Simulation summary

Crystal & Symmetry & System & Method & Remark & E$_{form}$ [eV] \\
\hline
ordered HgS$_{0.5}$Se$_{0.5}$ & I$\bar{4}$2d & V$_{\mathrm{Hg}}^{×}$ center, 32-atom supercell, elemental reference states & DFT-LDA & doubtful: it includes the strain energy of another functional's geometry & 2.52 \\
Cd$_6$S$_5$Se & R3 & S$_{\mathrm{i}}^{×}$ center, 24-atom supercell, elemental reference states & PBEsol+D3(BJ) & doubtful: it includes the strain energy of another functional's geometry & 0.66 \\
LaAg$_2$Sn$_2$ & I4/mmm & Sn$_{\mathrm{Ag}}^{×}$ center, 25-atom supercell, elemental reference states & SevenNet-0 (machine-learned potential) & - & 0.10 \\
NiCu$_4$ & I4/mmm & Cu$_{\mathrm{Ni}}^{×}$ center, 25-atom cell, Ni-rich growth conditions & DFT (PBEsol) & - & -0.10 \\
CaMg$_5$Y$_4$ & P4/mmm & Y$_{\mathrm{Mg}}^{×}$ center (site 2 of 3), 40-atom supercell, elemental reference states & r2SCAN+D3(BJ) & doubtful: it includes the strain energy of another functional's geometry & 0.86 \\
LaIrIn$_4$ & Pmma & V$_{\mathrm{Ir}}^{×}$ center, 24-atom supercell, elemental reference states & r2SCAN+SOC & doubtful: it includes the strain energy of another functional's geometry & 1.40 \\
IrPt$_2$CuAl$_8$ & C222 & Al$_{\mathrm{Pt}}^{×}$ center (next to 8 Al and 2 Ir), 36-atom supercell, elemental reference states & r2SCAN-L & doubtful: it includes the strain energy of another functional's geometry & 1.17 \\
ordered In$_{0.6}$Ga$_{0.4}$P$_{0.4}$Sb$_{0.6}$ & C2 & V$_{\mathrm{Ga}}^{×}$ center, 30-atom supercell, elemental reference states & HSE06 hybrid DFT & doubtful: it includes the strain energy of another functional's geometry & 3.47 \\
Cd$_4$Zn$_3$S$_6$Se & R3m & V$_{\mathrm{S}}^{×}$ center (site 6 of 6), 42-atom supercell, elemental reference states & HSE06 hybrid DFT & - & 2.93 \\
ordered W$_{0.25}$Mo$_{0.75}$Se$_{1.75}$Te$_{0.25}$ & Pm & W$_{\mathrm{Mo}}^{×}$ center (next to 6 Se), 24-atom supercell, elemental reference states & r2SCAN+rVV10 & - & 0.44 \\
Ca$_8$As$_5$Se & I$\bar{4}$ & C$_{\mathrm{i}}^{×}$ center, 28-atom supercell, elemental reference states & HSE06 hybrid DFT & doubtful: it includes the strain energy of another functional's geometry & 2.35 \\
ZnPS$_3$ & - & V$_{\mathrm{P}}^{×}$ center in a sheet, 30-atom supercell, elemental reference states & r2SCAN+D3(BJ)-ATM & - & 2.51 \\
Hf$_6$O & P$\bar{3}$1m & N$_{\mathrm{i}}^{×}$ center, 28-atom cell, Hf-rich growth conditions & r2SCAN+D3(BJ)-ATM & - & -4.02 \\
Hf$_5$ZrRu$_6$ & Cmmm & Zr$_{\mathrm{Hf}}^{×}$ center (site 3 of 3), 36-atom supercell, elemental reference states & optB88-vdW & doubtful: it includes the strain energy of another functional's geometry & 0.30 \\
Ta$_2$Nb$_2$TiC$_5$ & R3m & Ta$_{\mathrm{Nb}}^{×}$ center (site 1 of 2), 40-atom supercell, elemental reference states & r2SCAN+rVV10+SOC & doubtful: it includes the strain energy of another functional's geometry & -0.09 \\
Ta5W2VC8 & Cm & neutral C vacancy (next to 2 Ta, 2 V and 2 W), 48-atom cell, from the pure elements & DFT (PBEsol) & - & -0.24 \\
ordered Zr$_{0.5}$Ti$_{0.5}$Ge$_2$O$_6$ & C2 & V$_{\mathrm{O}}^{×}$ center (site 2 of 6), 36-atom supercell, elemental reference states & HSE06 hybrid DFT & - & 4.45 \\
Pt$_5$Cu$_3$ & R$\bar{3}$m & V$_{\mathrm{Pt}}^{×}$ center (site 2 of 3), 32-atom cell, Cu-rich growth conditions & HSE06 hybrid DFT & doubtful: it includes the strain energy of another functional's geometry & 1.23 \\
CuIn$_5$S$_4$Se$_4$ & P$\bar{4}$2m & V$_{\mathrm{Se}}^{×}$ center, 28-atom supercell, elemental reference states & SG4 & doubtful: it includes the strain energy of another functional's geometry & 1.77 \\
Na2CaSnBr6 & R3 & neutral H interstitial, 30-atom cell, from the pure elements & MACE-MPA-0 (machine-learned potential) & - & 1.43 \\
La$_2$AgIn$_3$ & P3m1 & In$_{\mathrm{Ag}}^{×}$ center, 36-atom supercell, elemental reference states & r2SCAN meta-GGA & - & -0.15 \\
Mg2RhGa & P63/mmc & neutral Rh interstitial, 32-atom cell, from the pure elements & DFT (PBEsol) & - & -1.41 \\
Fe$_5$Co$_3$B$_4$ & Cm & V$_{\mathrm{Co}}^{×}$ center (next to 4 B, 4 Co and 7 Fe), 36-atom supercell, elemental reference states & HSE06 hybrid DFT & doubtful: it includes the strain energy of another functional's geometry & 1.77 \\
LiCdPSe$_4$ & I$\bar{4}$ & V$_{\mathrm{P}}^{×}$ center, 35-atom supercell, elemental reference states & r2SCAN+rVV10 & doubtful: it includes the strain energy of another functional's geometry & 2.91 \\
ScCoAl$_5$ & P4/mmm & V$_{\mathrm{Al}}^{×}$ center (12-fold site), 28-atom supercell, elemental reference states & DFT-LDA & doubtful: it includes the strain energy of another functional's geometry & 2.03 \\
Ni$_3$Si$_4$ & P$\bar{1}$ & V$_{\mathrm{Ni}}^{×}$ center (10-fold site), 35-atom cell, Ni-rich growth conditions & SevenNet-l3i5 (machine-learned potential) & - & 1.36 \\
In$_{12}$GaSn$_3$ & P4/mmm & V$_{\mathrm{In}}^{×}$ center (site 3 of 5), 32-atom supercell, elemental reference states & r2SCAN+SOC & doubtful: it includes the strain energy of another functional's geometry & 0.04 \\
Sc$_4$BiSe$_3$ & Pmmm & Bi$_{\mathrm{Sc}}^{×}$ center (site 3 of 3), 32-atom supercell, elemental reference states & HSE06 hybrid DFT & doubtful: it includes the strain energy of another functional's geometry & 3.96 \\
Sr2Mg6Zn3 & P31m & neutral Mg vacancy (8-fold site), 33-atom cell, from the pure elements & HSE06 hybrid DFT & doubtful: it includes the strain energy of another functional's geometry & 0.62 \\
IrCo$_2$Al$_4$ & R$\bar{3}$m & Co$_{\mathrm{Ir}}^{×}$ center, 28-atom supercell, elemental reference states & DFT (PBEsol) & - & 0.75 \\
NbMoCo8Al2 & P3m1 & neutral Al vacancy (next to 3 Al, 12 Co and 1 Nb), 36-atom cell, from the pure elements & SevenNet-l3i5 (machine-learned potential) & - & 2.30 \\
Ni$_2$Si$_3$ & P6$_3$/mmc & V$_{\mathrm{Ni}}^{×}$ center, 40-atom cell, Si-rich growth conditions & DFT-LDA & doubtful: it includes the strain energy of another functional's geometry & 1.20 \\